Calculated properties

crystal; symmetry; case; functional; remark; surface energy σ [J/m^2]; expt.
CsCl-type TiRu; -; (110) slab, 10.8 Å thick film; PBEsol; -; 2.83; -
monoclinic Li₂ScBiS₄; C2/m, no. 12; (010) slab, 9.4 Å thick film; PBEsol; -; 0.75; -
β-NaFeO2-type zinc germanium nitride; -; (100) slab, 13.8 Å thick film; optB88-vdW; doubtful: it includes the strain energy of another functional's geometry; 1.80; -
Ni2PAs; C2/m; (010) surface, 8.7 Å film; PET-OMat-S (machine-learned potential); -; 0.96; -
monoclinic barium disulfide (BaS₂); C2/c, no. 15; (010) slab, 7.2 Å thick film; PBE+D4; doubtful: it includes the strain energy of another functional's geometry; 0.72; -
NaTaO3; Cmcm; (100) surface, 10.8 Å film; CHGNet 0.3.0 (machine-learned potential); -; 0.31; -
rhombohedral CoAg; R3̄m, no. 166; (101̄0) slab, 5.5 Å thick film; PET-OMat-S (machine-learned potential); -; 1.06; -
trigonal thallium pyrovanadate (Tl₄V₂O₇); P3̄m1, no. 164; (101̄0) slab, 5.3 Å thick film; PBE; -; 0.18; -
trigonal CsKBr₂; P3̄m1, no. 164; (112̄0) slab, 7.1 Å thick film; PET-OMat-S (machine-learned potential); -; 0.16; -
chalcopyrite Ga₂PAs; -; (110) slab, 17.7 Å thick film; PBE+D3(BJ); doubtful: it includes the strain energy of another functional's geometry; 0.99; -
orthorhombic Ti₄NbN₅; Immm, no. 71; (001) slab, 22.8 Å thick film; PET-OMat-S (machine-learned potential); -; 2.49; -
monoclinic NiZnGa₄; C2/m, no. 12; (100) slab, 6.7 Å thick film; PBEsol; -; 0.94; -
trigonal Mg₂AsI; P3m1, no. 156; (112̄0) slab, 6.2 Å thick film; PBEsol; -; 0.59; -
L12 Ni₃Mn; Pm3̄m, no. 221; (111) slab, 4.0 Å thick film; PBE; doubtful: it includes the strain energy of another functional's geometry; 2.00; -
orthorhombic TiNbGe₂; Cmmm, no. 65; (100) slab, 3.6 Å thick film; PBEsol; -; 2.02; -
hexagonal WMoC₂; P6̄m2, no. 187; (112̄0) slab, 8.7 Å thick film; BLYP; doubtful: it includes the strain energy of another functional's geometry; 3.00; -
cubic aluminum antimonide (AlSb); F4̄3m, no. 216; (110) slab, 13.1 Å thick film; RPBE; doubtful: it includes the strain energy of another functional's geometry; 0.45; -
cubic rubidium auride (RbAu); Pm3̄m, no. 221; (110) slab, 17.8 Å thick film; PBE; -; 0.15; -
tetragonal Ga₂AlP₃; I4̄m2, no. 119; (100) slab, 5.8 Å thick film; PBE; doubtful: it includes the strain energy of another functional's geometry; 0.84; -
rhombohedral Pb₂SSe; R3̄m, no. 166; (112̄0) slab, 8.6 Å thick film; PBE; -; 0.24; -
cubic mercuric telluride (HgTe); F4̄3m, no. 216; (110) slab, 9.4 Å thick film; PBEsol; doubtful: it includes the strain energy of another functional's geometry; 0.18; -
hexagonal MnFe₃; P6̄m2, no. 187; (112̄0) slab, 3.7 Å thick film; PBEsol; doubtful; 3.83; -
cubic Be₃Mn; Pm3̄m, no. 221; (111) slab, 7.4 Å thick film; MACE-MPA-0 (machine-learned potential); -; 2.22; -
cubic AgPb; Pm3̄m, no. 221; (110) slab, 15.5 Å thick film; EAM (force field); -; 0.52; -
B19 TiPd; Pmma, no. 51; (001) slab, 9.8 Å thick film; optB86b-vdW; doubtful: it includes the strain energy of another functional's geometry; 2.00; -
tetragonal Hf₂Ga; I4/mcm, no. 140; (101) slab, 10.4 Å thick film; PET-OMat-S (machine-learned potential); -; 1.78; -
face-centered cubic palladium; -; (111) slab, 17.9 Å thick film; MACE-MPA-0 (machine-learned potential); -; 1.35; Pd (fcc, Fm-3m): mean surface energy = 2.1 J/m²
rhombohedral Zr₂IrAuSn₂; R3m, no. 160; (112̄0) slab, 4.5 Å thick film; LDA; -; 1.91; -
monoclinic Ga₃P₂As; Cm, no. 8; (010) slab, 17.5 Å thick film; PBE+D3(BJ); doubtful: it includes the strain energy of another functional's geometry; 0.92; -
orthorhombic PtCu₅; Cmmm, no. 65; (010) slab, 16.1 Å thick film; MEAM (force field); -; 1.27; -
Y3Si2I; P-3m1; (11-20) surface, 4.1 Å film; PBEsol; -; 1.09; -
monoclinic Nb₂CN; C2/m, no. 12; (100) slab, 20.0 Å thick film; RPBE; doubtful: it includes the strain energy of another functional's geometry; 1.17; -